First-principles data

Zr3Ti3Au2 (Pmm2), neutral Ti-on-Zr antisite (site 1 of 2), 32-atom cell, from the pure elements | HSE06 hybrid DFT (remark: doubtful: it includes the strain energy of another functional's geometry) | ΔE$_{f}$ 0.11 eV
tetragonal Hf$_{4}$ZrCN$_{4}$ (No. 107), neutral vacancy on the C sublattice, 50-atom cell, chemical potentials of the pure elements | AM05 (remark: doubtful: it includes the strain energy of another functional's geometry) | ΔE$_{f}$ 1.83 eV
hexagonal Ba$_{4}$Mg$_{2}$RhCu (No. 187), neutral vacancy on the Cu sublattice, 32-atom cell, chemical potentials of the pure elements | vdW-DF2 (remark: doubtful: it includes the strain energy of another functional's geometry) | ΔE$_{f}$ 0.82 eV
trigonal TaWV$_{2}$S$_{8}$ (No. 156), neutral vacancy on the S sublattice (site 6 of 8), 36-atom cell, chemical potentials of the pure elements | PET-OMat-S (machine-learned potential) (remark: doubtful: it includes the strain energy of another functional's geometry) | ΔE$_{f}$ 1.41 eV
orthorhombic PdPt$_{3}$Ge$_{2}$ (No. 26), neutral Pd-on-Ge antisite (next to 4 Pd and 5 Pt), 24-atom cell, chemical potentials of the pure elements | MS0 (remark: doubtful: it includes the strain energy of another functional's geometry) | ΔE$_{f}$ 2.20 eV
trigonal Ta$_{3}$NbC$_{2}$N$_{2}$ (No. 156), neutral vacancy on the Nb sublattice, 32-atom cell, chemical potentials of the pure elements | mBEEF (remark: doubtful: it includes the strain energy of another functional's geometry) | ΔE$_{f}$ 2.71 eV
cubic Sc$_{2}$RhZn (No. 225), neutral Sc-on-Zn antisite, 32-atom cell, chemical potentials of the pure elements | DFT (PBEsol) | ΔE$_{f}$ 1.74 eV
tetragonal ReOCl$_{4}$ (No. 79), neutral vacancy on the Cl sublattice, 30-atom cell, chemical potentials of the pure elements | BEEF-vdW (remark: doubtful: it includes the strain energy of another functional's geometry) | ΔE$_{f}$ 1.52 eV
monoclinic Mg$_{11}$YCu (No. 12), neutral Y-on-Cu antisite, 52-atom cell, chemical potentials of the pure elements | r2SCAN meta-GGA (remark: doubtful) | ΔE$_{f}$ 1.00 eV
trigonal HfZrNb$_{2}$N$_{4}$ (No. 156), neutral vacancy on the Hf sublattice, 32-atom cell, chemical potentials of the pure elements | BEEF-vdW (remark: doubtful: it includes the strain energy of another functional's geometry) | ΔE$_{f}$ 2.62 eV
tetragonal TiV$_{2}$Cr (No. 123), neutral vanadium-on-Cr antisite, 32-atom cell, chemical potentials of the pure elements | r2SCAN meta-GGA | ΔE$_{f}$ -0.11 eV
C14 Laves phase ScTc$_{2}$, neutral vacancy on the Tc sublattice (6-fold site), in the scandium-rich limit, using a cell of 36 atoms | optB88-vdW (remark: doubtful: it includes the strain energy of another functional's geometry) | ΔE$_{f}$ 1.91 eV